formula & space group & system & functional & remark & result & measured \\
\hline
CaYPS & No. 123 & - & GGA-PBEsol & - & electronic DOS in a window of about ±0.2 eV centered on the Fermi energy 0.036 states/eV per atom; VRH shear modulus G 53.26 GPa; VRH Young's modulus 129.7 GPa; elastic constant C11 143.6 GPa; elastic constant C12 65.58 GPa; elastic constant C13 24.73 GPa & - \\
ordered In0.75Al0.25P0.25Sb0.75 & No. 160 & - & PET-OMat-S (machine-learned potential) & - & elastic constant C44 23.23 GPa & - \\
YIn2AlN4 (yttrium indium aluminum nitride) & No. 139 & - & PET-OMAD-S (machine-learned potential) & - & elastic constant C44 132.6 GPa & - \\
La5N4P & C2/m & - & PET-MAD-S 1.6 (machine-learned potential) & - & frequency of the lowest Γ-point optical mode (negative values denote imaginary frequencies) 21.77 1/cm & - \\
SnReS2Se2 & No. 187 & - & LDA & - & ΔE_f -0.1 eV/atom & - \\
galena (PbS) & No. 225 & - & GW (G0W0@PBE) & - & calculated minimum direct band gap 0.820 eV & smallest direct gap 0.41 eV (rocksalt, 300 K) \\
ordered Ta0.5Nb0.5N & No. 174 & - & GGA-PBEsol & without LO-TO splitting & ω_max(Γ) 695 1/cm & - \\
Sn4CdSTe4 & No. 160 & keeping the Sn4GeSTe4 lattice & GGA-PBE & - & average nearest-neighbor distance ⟨d_NN⟩ 3.018 angstrom; mean distance d_avg of the 6 nearest atoms from the Cd site 3.009 angstrom & - \\
hexagonal CdSe & - & (0001) in-plane biaxial strain of -0.75% & vdW-DF-C09 & without LO-TO splitting & ω_max(Γ) 197 1/cm & - \\
MgZnSnGeO6 & R3 & at 2 GPa & HSE06@PBE & - & calculated minimum direct band gap 4.452 eV & - \\
hexagonal GaS & - & (0001) in-plane biaxial strain of +3% & r²SCAN & - & calculated energy gap 1.4 eV & unstrained GaS (hexagonal, P63/mmc): band gap 2.59 eV (indirect) \\
intermetallic Ru5Ir & No. 187 & - & GGA-PBEsol & - & mass density 14.37 g cm⁻³; average nearest-neighbor distance ⟨d_NN⟩ 2.626 angstrom; lattice parameter a 2.697 angstrom; lattice constant c 12.79 angstrom; mean distance d_avg of the 12 nearest atoms from the Ir site 2.686 angstrom & - \\